DFT results

Co9PtNi2 [P4/mmm], +1.5% isotropic strain within the (001) plane by DFT (PBEsol) -> length of lattice vector a 3.572 Å, lattice parameter c 10.28 Å, density 10.67 g/cm³, mean NN distance 2.451 Å, shortest Ni–neighbor distance in the first coordination shell 2.437 Å, maximum distance from Ni to its first-shell neighbors 2.526 Å
wurtzite aluminum antimonide [P63mc], +1% isotropic strain within the (11-20) plane by HSE06@PBE -> theoretical min. direct gap 1.549 eV [measured: AlSb (F-43m): smallest direct gap 2.22 eV (single crystal, 300 K, p-type, electroreflectance)]
HfTiGe2 [Pmmn] by revPBE -> mean density of states in a window of roughly ±0.4 eV centred on E_F 0.501 states/eV per atom
BiOI, sheet by RPBE -> ionization potential 6.17 eV